Crystal & System & Theory & Remark & Result \\
\hline
a-InGaZnO4 cooled at a rate of 3 × 10¹² K/s & Zn atom (bonded to 4 O; 3.95 Å from the defect) at an O vacancy (charge 0; the missing O was bonded to 2 In and 1 Ga; nearest metals Ga at 1.5 Å, In at 1.8 Å, In at 2.4 Å, Zn at 3.2 Å and Zn at 3.2 Å) & r2SCAN meta-GGA & such values missed their lab check; a learned potential made the glass & ⁶⁷Zn NMR quadrupolar coupling parameter C_Q 10.6 MHz; electric-field-gradient (EFG) asymmetry η 0.27 \\
low quartz (silicon(IV) oxide) & (As_Si–B_Si) defect complex, charge 0, C1 symmetry, local vibrational mode: the 3rd highest of 3, in a phonon gap & HSE06 at r2SCAN's lattice & its lab check passed, but had no case like this; the structure may be metastable in r2SCAN & ν_harm 949 cm⁻¹ \\